Simulation summary

According to PBEsol, the (102) Rh2SiSb surface in P21/m, #11 has an electron work function of 4.65 eV.
According to learned potential, on a structure that it relaxed and DFT didn't, the (111) Ir2RuZr surface in P4/mmm, #123 has a MLIP adsorption energy of CO at the MLIP-relaxed geometry, without DFT relaxation of -1.97 eV.
According to r2SCAN, the (100) ScBiO4 surface in P2/c, #13 (on: anion) has an energy of adsorption Ead of H bound to an anion of -1.58 eV.
At the r2SCAN level, the (10-10) AlCo3Ta2 surface in P63/mmc, #194 shows an electron work function of 4.50 eV.